DFT results

RPBE predicts that S diffusion along the coincidence interface of Ir(111) with Al-terminated α-Al2O3(0001) (matched at 3:1 surface cells, rotated by 30°, Al2O3 strained by -1.1% and -1.1%) (remark: the same calculation in r2SCAN missed its lab check; an idealized interface; the cell's two interfaces act on each other across the thin layer) has a vacancy-mediated migration barrier of substitutional S on Ir sites along [-101], as an S–vacancy pair of 1.85 eV, a vacancy-mediated migration barrier of substitutional S on Ir sites along [1-21], as an S–vacancy pair of 1.85 eV, a migration activation energy Em of interstitial(cy) S parallel to [-101] of 1.13 eV and a migration activation energy Em of interstitial(cy) S parallel to [1-21] of 1.13 eV.

DFT-PBEsol gives S migration along the Ti-terminated Ir(111)/TiN(111) coincidence interface (16:13 lattice match, 13.9° rotation, strains of 0.8% and 0.8% in TiN) (remark: the same calculation in r2SCAN missed its lab check; an idealized interface) a vacancy-mediated migration barrier of substitutional S on Ir sites along [-101], as an S–vacancy pair of 3.38 eV, a vacancy-mediated migration barrier of substitutional S on Ir sites along [1-21], as an S–vacancy pair of 3.38 eV, a migration activation energy Em of interstitial(cy) S parallel to [-101] of 2.45 eV and a migration activation energy Em of interstitial(cy) S parallel to [1-21] of 2.45 eV.